[PET-MAD-S 1.6 (machine-learned potential)] Ga2Al3Sb5 (Imm2): formation energy = -0.25 eV/atom
[MACE-MPA-0 (machine-learned potential)] YScInN3 (Pmmm): formation energy = -1.11 eV/atom